Calculated properties

Calculations on interstitial Mn in cubic Y2O3 (Ia-3) with HSE06 yield a distance from the Mn atom to its nearest neighbour, O (charge +4) of 1.93 Å, a distance from the Mn atom to its nearest neighbour, O (charge +3) of 1.94 Å, a distance from the Mn atom to its nearest neighbour, O (charge +2) of 1.95 Å, a distance from the Mn atom to its nearest neighbour, O (charge +1) of 1.91 Å, a distance from the Mn atom to its nearest neighbour, O (charge 0) of 1.82 Å and a distance from the Mn atom to its nearest neighbour, O (charge -1) of 1.84 Å.